Simulation summary

RuCp2 adsorbed on bare β-Si3N4(0001) (non-dissociative adsorption, θ = 0.67 nm⁻²) was studied in r²SCAN+rVV10 (remark: partly dissociated, with a bond stretched by over 18%; the surface is metastable, as it has a lower form), where its largest change in C-H bond length on adsorption equals 0.022 Å. Within r²SCAN molecular dynamics, the recoil ejection of MoF from the surface of initially bare Mo(100), then modified (added F: 7.6 per nm²) (kick along the outward normal to the group MoF as a whole with ligands that it shared with its neighbours, which has 9 Mo-Mo, 1 Mo-F and 1 F-Mo bonds to the surface and whose Mo lies 1.52 Å below the highest atom, 0.79 nm² cell at 0 K, one trajectory after a recoil of 8.575 eV) is found to have a net spin moment inside the atomic spheres of the MoF at 165.95 fs of 3.93 μB, a net spin moment inside the atomic spheres of the MoF at 201.91 fs of 3.91 μB and a net spin moment inside the atomic spheres of the MoF at 244.41 fs of 3.98 μB. Within ωB97M-V/SMD//B3LYP-D4, cleavage of the Si–C bond in Si(OH)₃-CH₃, a molecular model of low-k organosilicate glass, by the F⁻ ion in water (extra explicit waters: 2, etchant: 1 M, mechanism: associative) (remark: this method missed its lab check) is found to have a Gibbs free energy of the reactant complex relative to the separated reactants at 25 °C of 0.4 kJ mol⁻¹, a first transition-state free energy referenced to the reactants at infinite separation (silicon–fluorine bond formation, 25 °C) of 42.9 kJ mol⁻¹, a G(adduct intermediate) − G(separated reactants) at 25 °C of 29.6 kJ mol⁻¹, a Gibbs free energy of TS2 (Si–C bond cleavage with H transfer) relative to the separated reactants at 25 °C of 144.7 kJ mol⁻¹ and a ΔGPC relative to isolated reactants (T = 25 °C) of -66.4 kJ mol⁻¹. The metal atom (of those within 4 Å) whose 1s level changes most at interstitial H (charge +1) in amorphous indium gallium zinc oxide with an atomic ratio of In:Ga:Zn = 5:1:6 was studied in r²SCAN ΔSCF (remark: not checked against measurements; a learned potential made the glass; without the cell's charged background, about 0.2 eV higher per unit of positive charge; some sites aren't minima in HSE06; some sites include a lasting rearrangement of the glass), where its average Zn 2p chemical shift at 17 zinc sites from the mean zinc binding energy in the defect-free film equals 0.13 eV, its Zn 2p XPS binding-energy shift from the element's average in the defect-free film (lowest of 17 sites occupied by Zn) equals -0.54 eV and its shift in Zn 2p core-electron binding energy (ΔCEBE) from the Zn average of the film without defects, maximum of 17 zinc sites equals 0.60 eV. the aqueous oxidation of the Si-H bond of SiF3-H by H2O2 with NH3 (3 further explicit waters, etchant at 1 mol/L, its parts already together, multistep oxidation) was studied in ωB97M-V/SMD//B3LYP-D4 (remark: this method missed its lab check), where its ΔE_elec of the first intermediate (adduct) vs. separated reactants equals -87.0 kJ mol⁻¹, its E_elec of the Si–O bond-forming transition state TS2 relative to the sum of the isolated reactant energies equals -68.8 kJ mol⁻¹, its INT2 (adduct) electronic energy relative to infinitely separated reactants equals -83.7 kJ mol⁻¹ and its ΔEel(separated reactants → product complex) equals -559.5 kJ mol⁻¹. the reaction CH3* → CH2* + H* on Al-terminated Al3Ti(110) precovered with 8.6 CH3 per nm² (surface cell area 1.4 nm²) was studied in RPBE//rev-vdW-DF2 (remark: the layer has a lower arrangement that the search missed; the surface itself rearranges; the layer rearranges into a lower form than its reference; the layer is metastable; only an estimate, as no saddle converged), where its ΔETS relative to the clean surface (gas-phase reference for both) equals 1.27 eV. Within GGA-PBEsol, the band of the Hf-O stretch of OH bonded to Hf and Ru (one mode per cell) at the reacting site after the step O-H* + Ru(EtCp)(dmpd) → O-Ru(EtCp)* + Hdmpd (dmpd = 2,4-dimethylpentadienyl) on hydroxylated (1̄11) face of monoclinic-phase HfO₂ with singly coordinated OH at 2.3 nm⁻² and bridging OH at 2.3 nm⁻² (cell area 1.3 nm²) (remark: the product may have lower forms) is found to have a mean bond length ⟨r⟩ of the stretching bonds of 2.076 Å. Within vdW-DF2, RuO₄ adsorbed on the clean Si-Co-Si-terminated CoSi₂(111) surface (non-dissociative adsorption, θ = 0.91 nm⁻²) (remark: not checked against measurements; may include a relaxation of the slab itself; partly dissociated, with a bond stretched by over 18%; at best metastable, as a reacted form is lower in r2SCAN+rVV10; a bond of the surface opens) is found to have an Ead (negative values indicate attraction to the surface) of -5.95 eV. the splitting of surface-bound N₂H₄ into 2 surface-bound NH₂ fragments on iridium(111) with a pre-existing fluorine coverage of 7.8 atoms per nm² (surface cell area 1.03 nm²) was studied in optB88-vdW//rev-vdW-DF2 (remark: the same calculation in rev-vdW-DF2 missed its lab check on clean surfaces' barriers), where its energy barrier for the surface reaction from the adsorbed initial state equals 0.74 eV, its reverse activation barrier from the separately adsorbed products equals 0.83 eV and its ΔETS relative to the clean surface (gas-phase reference for both) equals -1.67 eV. Within PBEsol on HSE06 geometries, the complex formed by zirconium at the gallium position and beryllium at the gallium position in monoclinic Ga₂O₃ (charge +1, spin 1/2, on the Ga site with 4 O at a mean 1.84 Å and the Ga site with 6 O at a mean 2.00 Å, about C1 symmetry, nucleus: Zr with 6 O at 2.02 to 2.16 Å, part of the defect, 4.69 Å from the atom with the most spin) (remark: the isotropic part is numerically unsure by about 3 MHz; the isotropic part lacks core polarization) is found to have a ⁹¹Zr isotropic hyperfine coupling constant of -0.10 MHz. A Ga atom (neighbours O at 1.83, 1.84 and 1.87 Å; H at 1.62 Å; nearest metal Ga at 3.08 Å; 1.62 Å from the defect) at interstitial H (charge -1; as H on metal; nearest metals Ga at 1.6 Å, In at 2.0 Å, In at 3.3 Å, Ga at 3.4 Å and Ga at 3.5 Å) in amorphous In-Ga oxide (In:Ga = 1:5) was studied in r²SCAN ΔSCF (remark: not checked against measurements; a learned potential made the glass; usually not the lowest form at this charge; without the cell's charged background, about 0.2 eV higher per unit of positive charge), where its ΔBE(Ga 2p) relative to the Ga mean in the defect-free film equals -0.19 eV. Within PBEsol (partly with r²SCAN force constants) + T-matrix and Boltzmann transport, a substitutional rhenium dopant in cubic diamond (C) (q = +1, S = 2/2, without phonon–carrier scattering, n_def = 1×10²⁰ cm⁻³) (remark: the same calculation in r2SCAN missed its lab check on dopants that give free carriers; leaves out scattering by the defect's spin or reorientation; from a small supercell, whose images affect the defect strongly) is found to have a reduction in lattice thermal conductivity at 300 K of 83 % and a thermal resistivity increment ΔW (300 K) of 2.1 m K/kW. Within optB88-vdW//rev-vdW-DF2, the reaction CH2C(CH2)NC* → CH2CCH2* + CN* on Ni-terminated δ-Ni2Si(100) (axes b < a < c) precovered with 8.6 SiCl per nm² (surface cell area 1.05 nm²) (remark: the same calculation in rev-vdW-DF2 missed its lab check on clean surfaces' barriers; the layer has a lower arrangement that the search missed; the layer rearranges into a higher form than its reference, and a lower one may exist; it binds differently on the clean surface) is found to have a ΔETS relative to the clean surface (gas-phase reference for both) of 3.41 eV. Within RPBE on r²SCAN geometries, one impact of a neutral 35 eV Ar atom on free monolayer of h-BN (incident along the normal, on a line that passes 0.71 Å from B at the top and 0.73 Å from N at the top, slab at 0 K, at the moment of the greatest force on the projectile) (remark: not checked against measurements; one trajectory, not a mean) is found to have a relative potential energy (reference: substrate at rest, projectile far from the surface) of 16.41 eV. A C atom (in a molecule with no bond to the surface; bonded to 3 H and Si; one of 3 alike) of intact adsorbed SiMe3(OMe) on Si(100)(2×1) with 0.5 ML OH and 0.5 ML H paired on each dimer, with OH confined to one side of the row (adsorbed at an areal density of 0.85/nm²) was studied in r²SCAN ΔSCF on r²SCAN+rVV10 geometries (remark: its lab check passed, but had no case like this; the surface is metastable, as it has a lower form), where its EB(C 1s) (adsorbate-free surface E_vac = 0, calibrated to one experimental line) equals 289.48 eV. An As atom (bonded to 1 As at 2.52 Å and 2 Ga at 2.52 to 2.55 Å; 1.5 Å from the defect's centre; 0.8 Å into the GaAs from the interface) at an As dangling bond (backed by two Ga) with added Cl (charge 0; 0.5 Å into the GaAs from the interface) in a stack of Al₂O₃ on the As-terminated (001) face of GaAs was studied in HSE (remark: one small model of the interface; the passivant doesn't stay bonded at the defect; the defect has rebonded away from its first site), where its q_As (IAO, ground state) equals -0.08 e. interstitial oxygen close to the interface of m-HfO₂(001) with amorphous SiO₂ (0.3 Å into the monoclinic HfO2 from interface 2, bonded to 2 Si at charge +2, bonded to 2 Si at charge -2) was studied in HISS (remark: one site in one model; the defect moves or rebonds away from this site; its depth differs with its charge; the same calculation in HSE06 missed its lab check), where its U_eff (q = +1) equals 0.39 eV and its U_eff (q = 0) equals 1.34 eV. the gas-phase dissociative ionization e⁻ + Sc(NHMe)3 → Sc(NHMe)2⁺ + NHMe + 2 e⁻ was studied in B2GP-PLYP-D3(BJ)//ωB97X-D3(BJ) (remark: not checked against measurements), where its thermochemical threshold at 0 K equals 9.53 eV. Within HSE, Br on Sb's site in zinc-blende InSb (space group F-43m) (with the pure elements as reservoirs) (remark: an unsure finite-size correction; not checked against measurements) is found to have a defect formation energy at mid-gap of -0.12 eV, a preferred defect charge q with the electron chemical potential at mid-gap of 2 e and a defect formation energy of the +2 charge state for EF at the valence band edge of -0.48 eV. A Si atom (in a molecule with no bond to the surface; bonded to 3 H and N; one of 3 alike) of intact adsorbed trisilylamine on amorphous Al₂O₃ surface at a coverage of 7.2 OH per nm² (adsorbed at an areal density of 0.90/nm²) was studied in PBEsol ΔSCF on r²SCAN+rVV10 geometries (remark: its lab check passed, but had no case like this; one small patch, and a learned potential made the glass; the surface is metastable, as it has a lower form), where its EB(Si 2p3/2) (adsorbate-free surface E_vac = 0, calibrated to one experimental line) equals 105.71 eV. Within r²SCAN on HSE06 geometries, Nb on Mg's site in MgO (space group Fm-3m) (charge +1, spin 1, about D4h symmetry) is found to have a net spin magnetization summed over all Mg sites of 0.05 electrons, a net spin magnetization summed over all Nb sites of 1.49 electrons and a net spin magnetization summed over all O sites of 0.46 electrons. The complex formed by a nitrogen vacancy and yttrium at the aluminum position in 2H-AlN (charge -2, spin 1/2, about Cs symmetry, nucleus: N with 4 Al at 1.88 to 1.90 Å, 6.43 Å from the atom with the most spin, mean of 2 alike) was studied in r²SCAN on HSE06 geometries (remark: in a test radical the isotropic part was over 25% off the all-electron value), where its isotropic hyperfine parameter A_iso of ¹⁴N equals 2.17 MHz and its ¹⁴N anisotropic hyperfine constant b (A∥ = a + 2b) equals 0.19 MHz. A Zn atom (bonded to 4 O; 3.97 Å from the defect) at interstitial H (charge +1; as a hydroxyl; nearest metals Ga at 2.4 Å, Ga at 2.4 Å, Ga at 2.6 Å, Zn at 2.7 Å and Zn at 3.1 Å) in amorphous ternary oxide containing gallium and zinc in a mole ratio of 5 to 1 was studied in HSE06 on r²SCAN geometries (remark: such values missed their lab check; a learned potential made the glass), where its ⁶⁷Zn quadrupole coupling constant (C_Q) equals -17.2 MHz. An O atom (bonded to 3 In and 1 Ga; 2.94 Å from the defect) at an O vacancy holding one H (charge -1; as H on metal; the missing O was bonded to 2 In and 2 Zn; nearest metals Zn at 1.9 Å, In at 2.2 Å, In at 2.3 Å, Zn at 2.3 Å and Zn at 3.0 Å) in amorphous In-Ga-Zn oxide (In:Ga:Zn = 3:1:1) was studied in LAK on r²SCAN geometries (remark: such values missed their lab check; a learned potential made the glass; it may ionize in a larger cell; metals trap two of the electrons, and in HSE06 such forms are almost never as stable as charge +1), where its ¹⁷O quadrupole coupling constant (C_Q) equals -1.18 MHz.